Task: estimate the r²SCAN result for tetragonal In₄GeS₃ (space group I4/mmm, #139).
Answer: volume 22 Å³ per atom

Task: estimate the MS0 result for tetragonal CsRbH₂I₄ (space group I422, #97).
Answer: volume 42 Å³ per atom